Crystal  Symmetry  Case  Functional  Remark  Highest-frequency Γ mode without LO–TO splitting [cm-1]  experiment
GaAlB2P4  Pm  ε_biax = -2.4% in the (100) plane, all other strains zero  DFT-r2SCAN  without LO-TO splitting  759  -
Ag2Pd2SnSb  P4mm  -  DFT-r2SCAN  without LO-TO splitting  161  -
Ta2O5  C2/m  +2% biaxial strain in the (100) plane, other dimensions held  DFT-r2SCAN  without LO-TO splitting  962  -
HfV2B6  P6/mmm  -  HSE12  without LO-TO splitting  1024  -
Al2PAsO8  Cmmm  -  DFT-r2SCAN  without LO-TO splitting  894  -
MgZr2Ge  P4/mmm  -  DFT-HSE06  without LO-TO splitting  313  -
Sb2S2Se  R-3m  -  r2SCAN+D3(BJ)  without LO-TO splitting  284  -
TiRuCoGa  F-43m  -  DFT-HSE06  without LO-TO splitting  274  -
BeZn3S3Se  R3m  -  DFT-r2SCAN  without LO-TO splitting  482  -
Ca2Al2Se5  P-3m1  -  r2SCAN+D3(BJ)  without LO-TO splitting  476  -
In2GaAlSb3As  P1  +1% biaxial strain in the (001) plane  DFT-r2SCAN  without LO-TO splitting  322  -
CaLa2Se3  P-3m1  -  DFT-PBEsol  without LO-TO splitting  197  -
TiMo4  R-3m  -  DFT-PBEsol  without LO-TO splitting  284  -
rhombohedral bismuth ferrite  R3c  -1.5% strain along [0001], no Poisson relaxation  MACE-MPA-0 (machine-learned potential)  without LO-TO splitting  537  unstrained BiFeO3 (rhombohedral R3c): highest zone-centre phonon = 525 cm⁻¹ (bulk sample, E mode, Raman spectroscopy)
SnGe8Pb3  Pmm2  at p = 1 GPa  DFT-r2SCAN  without LO-TO splitting  259  -
Y5Mg  P-6m2  -  DFT-HSE06  without LO-TO splitting  206  -
MgZrN2  I41/amd  -  PET-OMat-S (machine-learned potential)  without LO-TO splitting  523  -
BaSe2S  P-421m  -3% uniaxial deformation along [100]  DFT-PBEsol  without LO-TO splitting  356  -
Nb2B  R3m  using the Zr2B cell parameters  DFT-r2SCAN  without LO-TO splitting  608  -
Mg2YFe2  I4/mmm  -  DFT-r2SCAN  without LO-TO splitting  311  -
Sr2AuAl7  P-4m2  -  DFT-PBEsol  without LO-TO splitting  371  -
ZnIn3AsS4  P1  -  DFT-HSE06  without LO-TO splitting  324  -
VTaNbC3  P4mm  -  PET-OMat-S (machine-learned potential)  without LO-TO splitting  711  -
Sr2CaInN  P4/mmm  -  DFT-HSE06  without LO-TO splitting  274  -
vanadium dioxide(R)  -  (110) biaxial strain, ε = +0.75%  DFT-PBEsol  without LO-TO splitting  683  unstrained VO2 (low-temperature phase, P21/c): highest zone-centre phonon = 710 cm⁻¹ (infrared-active, E perpendicular to a_m, infrared spectroscopy)
PdAu2In  I-4m2  -  DFT-PBEsol  without LO-TO splitting  159  -
TaNbV3  Cm  at p = 9 GPa  SevenNet-0 (machine-learned potential)  without LO-TO splitting  238  -
AlB2N3  I-4m2  -  DFT-PBEsol  without LO-TO splitting  1105  -
InGa2P2Sb  Imm2  -  PET-OMAD-S (machine-learned potential)  without LO-TO splitting  328  -
Ga4AlBN6  R3  at p = 6 GPa  DFT-HSE06  without LO-TO splitting  833  -
CsCaCuSe2  Cmme  -  DFT-PBEsol  without LO-TO splitting  318  -
CdIn2GeO6  R3  -  DFT-PBEsol  without LO-TO splitting  624  -